Computed values

[HSE06 on r2SCAN geometries] non-crystalline InGaZnO₄, O atom (bonded to 2 In and 1 Zn; 3.72 Å from the defect) at an O vacancy holding one H (charge +1; as H on metal; the missing O was bonded to 1 In, 1 Ga and 1 Zn; nearest metals Ga at 2.0 Å, Zn at 2.0 Å, In at 2.5 Å, Zn at 3.2 Å and In at 3.4 Å) (remark: such values missed their lab check; a learned potential made the glass): ¹⁷O C_Q = 5.24 MHz